crystal; space group; system; method; remark; result
added O atom at a regular Si-Si bond near the SiO2/Si(001) interface; -; z = 0.2 Å into amorphous SiO2, with z = 0 at interface 2; DFT-HSE06; "one site in one model; one charge is only metastable; this method missed its lab check"; E_t − E_v (0/-2), Si 2.72 eV
clean Al(111); -; "C atom (in C11H10Co2O5; bonded to 2 C and 2 Co) of the adsorbed product of the step CCTBA → CO* + C11H10Co2O5* (CCTBA dissociates at its Co-C bond), surface concentration Γ = 0.91 nm⁻²"; RPBE ΔSCF on r²SCAN+rVV10 geometries; "not checked against measurements; the product may have lower forms; a charge-transfer final state, so the main line may lie higher"; core-level C 1s binding-energy shift (relative to C bonded to 2 C and 2 Co in gaseous CCTBA, after adding the adsorbate-free surface's work function) -2.01 eV
an O vacancy near the interface of SiO2 on Si3N4 (model 2); -; 3.2 Å into the amorphous SiO2 from interface 1, at a site bonded to 2 Si; DFT-HSE06; "one site in one model; this method missed its lab check"; one third of the trace of the 29Si hyperfine tensor A, atom with the most spin, charge state -1 -1014.0 MHz
monoclinic zirconia; -; (Ga_Zr–Hf_Zr) defect complex, q = -1; DFT-r2SCAN; -; "average Bader charge of 2 O atoms 1.3 Å from the defect center -1.29 e; Q_O (Bader, single atom at r = 2.4 Å from the defect centre) -1.30 e; Q_O (Bader, single atom at r = 2.5 Å from the defect centre) -1.30 e; Q_O (Bader, single atom at r = 2.6 Å from the defect centre) -1.36 e; Q_O (Bader, single atom at r = 2.7 Å from the defect centre) -1.34 e; Q_O (Bader, single atom at r = 3.0 Å from the defect centre) -1.36 e"
zinc blende gallium arsenide; -; Pd_Ga center, charge -1, spin 1, about C3v symmetry, nucleus: Ga with 4 As at 2.41 to 2.47 Å, 3.95 Å from the atom with the most spin, mean of 3 alike; DFT-HSE06; "the ground state is unsure; sensitive to the k-mesh; the isotropic part lacks core polarization"; "⁶⁹Ga A-tensor eigenvalue of least magnitude 25.5 MHz; ⁶⁹Ga principal hyperfine coupling constant (second largest in magnitude) 25.5 MHz; ⁶⁹Ga principal hyperfine coupling constant (largest in magnitude) 31.6 MHz"
conversion of H2O2 and AlCl2(AsH2)(H2O) to H2O and AlCl2(OAsH2)(H2O) in an aqueous medium; -; 1 M undissociated species in pure water, implicit solvent only; DLPNO-CCSD(T)/CBS//B3LYP-D4 plus ωB97M-V/SMD solvation; checked against only a few measurements; free-energy change ΔG from reactants to products at 25 °C -402.1 kJ/mol
O3 adsorbed on bare 4H-SiC(11-20); -; coverage 0.93 per nm², intact; r²SCAN+rVV10; "this method missed its lab check; at best metastable, as a reacted form is lower in r2SCAN+rVV10"; adsorption energy E_ads (negative = exothermic) -4.51 eV
amorphous In-Ga-O with In:Ga = 3:1; -; "O atom (neighbours In at 2.10 Å (which has 5 O), In at 2.14 Å (5 O), In at 2.18 Å (5 O); 2.86 Å from the defect) at an O vacancy (charge +2; the missing O was bonded to 4 In; nearest metals In at 2.2 Å, In at 2.4 Å, In at 2.7 Å, In at 2.7 Å and In at 3.3 Å), broadened by 1 eV, energy scale aligned to the experimental peak of ZnO"; LAK with a full core hole on r²SCAN geometries; "not checked against measurements; a learned potential made the glass; includes a lasting rearrangement of the glass"; "maximum cross-section σ_max of the 1st of 3 O K-edge absorption peaks 0.85 Mb; oxygen K-edge photoabsorption cross section at peak 2 of 3 0.69 Mb; O K-edge XAS peak height (absolute cross section, 3rd of 3 peaks) 0.78 Mb"
reconstructed m-HfO2(001) (initially bare) with 0.9 per nm² of O→2 Br substitutions; -; recoil ejection of Hf from the surface, kick along the outward normal to the Hf atom, which has 5 Hf-O and 1 Hf-Br bonds to the surface and lies 1.92 Å below the highest atom, 1.06 nm² cell at 0 K, one trajectory after a recoil of 14.96 eV, the departing fragment being the kicked atoms with any ligands that hung on them, less any that have broken away; r²SCAN molecular dynamics; may be off, as the trajectory didn't conserve energy well; "kinetic energy associated with the fragment's normal velocity at 14.42 fs 13.06 eV; kinetic energy associated with the fragment's normal velocity at 26.81 fs 11.01 eV; kinetic energy associated with the fragment's normal velocity at 43.08 fs 9.23 eV; kinetic energy associated with the fragment's normal velocity at 60.53 fs 8.03 eV; kinetic energy associated with the fragment's normal velocity at 78.53 fs 5.22 eV; kinetic energy associated with the fragment's normal velocity at 101.16 fs 3.18 eV"
Ta(CH3O)(NH2)* → Ta(CH3O)(NH)* + H* on the N-terminated ε-TaN(10-11) surface; -; -; harmonic transition-state theory on optB88-vdW//rev-vdW-DF2; "the same calculation in rev-vdW-DF2 missed its lab check on barriers; the barrier may be too low, as DFT didn't follow the whole path"; "200 °C forward rate constant, log10(k/s⁻¹) 5.0; 300 °C forward rate constant, log10(k/s⁻¹) 6.3; 400 °C forward rate constant, log10(k/s⁻¹) 7.3; log10(k_rev/s⁻¹) at 300 °C, per site at unit coverages -3.7"
SiO2(101) (α-cristobalite, 4.9 single silanols/nm²); -; "reaction Al-O-H* + TiCl4 → Al-O-TiCl3* + HCl (next cycle's ligand exchange; following O-H* + AlMe3 → O-AlMe2* + CH4 and then O-AlMe2* + H2O → O-AlMe(OH)* + CH4 and then O-AlMe(OH)* + H2O → O-Al(OH)2* + CH4; the grafted Al is bonded to one O and one OH of the surface), 1.63 nm² surface cell"; r²SCAN+rVV10; "the starting surface has a lower form; charges from the smooth valence density"; "QTAIM charge on the reacting O atom at the transition state -1.33 e; QTAIM charge on the reacting H atom at the transition state 0.56 e; QTAIM charge on the reacting Ti atom at the transition state 2.08 e; QTAIM charge on the reacting Cl atom at the transition state -0.62 e"
Zr(NEtMe)4 adsorbed on chlorinated rutile TiO2(110), with 2.6 terminal Cl and 2.6 bridging Cl per nm²; -; coverage 0.44 per nm², intact; rev-vdW-DF2//r²SCAN+rVV10; "not checked against measurements; the gap nearly closes, so it's sensitive to the cell and method; depends on the slab's thickness"; adsorption energy E_ads (negative = exothermic) -1.42 eV
interstitial hydrogen near the interface between HfO2 and Si(001); -; 0.1 Å into the amorphous HfO2 from interface 2, the lower (001) face of Si against HfO2, bonded to 1 O at charge +1, bonded to 1 H at charge -1, Fermi level at the VBM of Si, against H2 molecules; DFT-HSE06; "one site in one model; its depth differs with its charge; not checked against measurements"; formation energy (q = +1) -0.68 eV
HfZrO4 (HZO); No. 7; Cr_Hf center, M_tot = 3 μ_B at q = -1, M_tot = 4 μ_B at q = -2; HISS; -; "mass-weighted displacement ΔQ between charge states -1 and -2 2.56 amu^½ Å; largest atom displacement on changing charge state, -1/-2 0.30 Å"
amorphous In-Zn-O with In:Zn = 2:1; -; "Zn atom (bonded to 4 O; 3.70 Å from the defect) at an O vacancy holding one H (charge -1; as H on metal; the missing O was bonded to 4 In; nearest metals In at 1.7 Å, In at 2.4 Å, In at 2.5 Å, In at 2.5 Å and Zn at 2.8 Å)"; DFT-r2SCAN; "such values missed their lab check; a learned potential made the glass; it may ionize in a larger cell; metals trap two of the electrons, and in HSE06 such forms are almost never as stable as charge +1; includes a lasting rearrangement of the glass"; "⁶⁷Zn C_Q -14.0 MHz; asymmetry parameter η of the electric field gradient tensor 0.79"
am-Ta2O5 with a surface OH concentration of 4.7 per nm²; -; "N atom (in C8H24N4Ta; bonded to 2 C and Ta; accepting an H bond from O; one of 4 alike) of the adsorbed product of the step O-H* + Ta(NMe2)5 → O-Ta(NMe2)4* + HNMe2, surface concentration Γ = 0.79 nm⁻²"; r²SCAN ΔSCF on r²SCAN+rVV10 geometries; "not checked against measurements; one small patch, and a learned potential made the glass; the surface is metastable, as it has a lower form; the product may have lower forms"; "nitrogen 1s core-level binding-energy shift relative to N bonded to 2 C and Ta in gaseous Ta[N(CH3)2]5, mean of 5 atoms of this kind -0.60 eV; initial-state contribution to the N 1s core-level binding-energy shift relative to N bonded to 2 C and Ta in gaseous Ta(NMe2)5, averaged over 5 such atoms 0.40 eV; final-state effect in the N 1s core-level binding energy shift with respect to N coordinated to 2 C and Ta in gas-phase PDMAT, averaged over 5 such atoms -1.00 eV"